Calculated properties

* Pb2SnS2Te (P-3m1), +2.4% uniaxial deformation along [0001]: HSE06 calculated lowest direct bandgap 0.593 eV, strain energy 2.030 meV per atom, uniaxial normal stress (compression negative) 1.246 GPa